First-principles data

At the DD-PBE0 on HSE06 geometries level, Mg on Ga's site next to a vacancy of Ga in wurtzite GaN [P63mc] (charge -1, spin 3/2, about C1 symmetry, nucleus: N with 2 Ga at 1.89 Å and 1 Mg at 2.01 Å, with the most spin) shows an isotropic part of the nitrogen-14 hyperfine tensor of 10.2 MHz, a ¹⁴N anisotropic hyperfine constant b (A∥ = a + 2b) of 12.3 MHz, a ¹⁴N nuclear quadrupole coupling constant of 4.71 MHz and a spin density integrated over the atom's Voronoi cell of 0.828 electrons. At the HSE06 level, the N_i defect in beta-Si3N4 (charge +2, spin 1/2, about Cs symmetry, nucleus: N with 3 Si at 1.67 to 1.74 Å, 2.57 Å from the atom with the most spin) shows an isotropic part of the nitrogen-14 hyperfine tensor of 10.7 MHz, a ¹⁴N anisotropic hyperfine constant b (A∥ = a + 2b) of 4.25 MHz, a ¹⁴N nuclear quadrupole coupling constant of -1.65 MHz, an asymmetry of the EFG tensor of 0.15, a spin density integrated over the atom's Voronoi cell of 0.073 electrons and a s contribution to the site's PAW-sphere spin magnetisation of 0.005 electrons. At the DD-PBE0 on HSE06 geometries level, the V_O–Al_Si complex in sinoite (Si2N2O) (charge 0, spin 1/2, about C1 symmetry, nucleus: N with 3 Si at 1.71 to 1.74 Å, 1.71 Å from the atom with the most spin, the highest in isotropic coupling's size of 3 such) (remark: this charge is never the stable one) shows an isotropic part of the nitrogen-14 hyperfine tensor of 23.4 MHz, a ¹⁴N anisotropic hyperfine constant b (A∥ = a + 2b) of 3.38 MHz, a ¹⁴N nuclear quadrupole coupling constant of -2.28 MHz and a spin density integrated over the atom's Voronoi cell of 0.066 electrons. According to r2SCAN on HSE06 geometries, a vacancy of Al next to interstitial H in wurtzite AlN [P63mc] (charge -1, spin 1/2, about Cs symmetry, nucleus: N with 3 Al at 1.80 to 1.82 Å, 3.36 Å from the atom with the most spin, mean of 2 alike) (remark: in a test radical the isotropic part was over 25% off the all-electron value) has an isotropic part of the nitrogen-14 hyperfine tensor of 7.43 MHz and a ¹⁴N anisotropic hyperfine constant b (A∥ = a + 2b) of 3.69 MHz. According to PBEsol on HSE06 geometries, the Sn_Si–N_Si complex in Si (charge 0, spin 1/2, about C3v symmetry, nucleus: N with 3 Si at 1.86 to 1.87 Å, part of the defect, 2.84 Å from the atom with the most spin) has an isotropic part of the nitrogen-14 hyperfine tensor of 78.9 MHz, a ¹⁴N anisotropic hyperfine constant b (A∥ = a + 2b) of 2.76 MHz, a ¹⁴N nuclear quadrupole coupling constant of -2.02 MHz and a spin density integrated over the atom's Voronoi cell of 0.105 electrons.